We ran r²SCAN+rVV10 on CsSnBr2Cl in Pmc21 and found that its mass density is 4.07 g/cm3, its decomposition energy (negative if stable) is 6 meV/atom and its atomisation energy per atom is 3.18 eV per atom.
We ran PBEsol with the coupling to phonons on Sc2ZrP2H2 in R-3m and found that its linear specific heat coefficient is 4.03 mJ/(mol K²).
When CsIF in I4/mmm is calculated with r²SCAN, the heat of formation is -1.94 eV per atom.
We ran r²SCAN, for the best-conducting or the mean polarisation on Cs2MoAs2 in R-3 (remark: above a zero of ε1 at 0.62 eV that is too damped to count) and found that its lowest plasmon energy (best-conducting or mean polarization) is 7.86 eV.